DFT results

TiNbGe (I4/mmm, #139), in the unit cell of TiVGe | PET-OMat-S (machine-learned potential) (remark: without LO-TO splitting) | maximum zone-center phonon frequency (no LO-TO splitting): 373 cm-1
Cd5HgZn2Te8 (P3m1, #156) | Stillinger-Weber (force field) (remark: without LO-TO splitting) | maximum zone-center phonon frequency (no LO-TO splitting): 263 cm-1
AlB2-type ScZn2 | LDA (remark: without LO-TO splitting) | maximum zone-center phonon frequency (no LO-TO splitting): 236 cm-1
PtNi2 (Cmcm, #63) | PET-OMat-S (machine-learned potential) (remark: without LO-TO splitting) | maximum zone-center phonon frequency (no LO-TO splitting): 243 cm-1
Ga5P3Sb2 (R3m, #160) | PET-MAD-S 1.6 (machine-learned potential) (remark: without LO-TO splitting) | maximum zone-center phonon frequency (no LO-TO splitting): 376 cm-1
GaInNAs (Pmn21, #31), biaxially strained by -3% in the (001) plane, cell otherwise fixed | r²SCAN (remark: without LO-TO splitting) | maximum zone-center phonon frequency (no LO-TO splitting): 611 cm-1
Fe9Ge (C2/m, #12), 10 GPa | r²SCAN (remark: without LO-TO splitting) | maximum zone-center phonon frequency (no LO-TO splitting): 346 cm-1
Rb2KTeH (P4/mmm, #123) | SG4 (remark: without LO-TO splitting) | maximum zone-center phonon frequency (no LO-TO splitting): 677 cm-1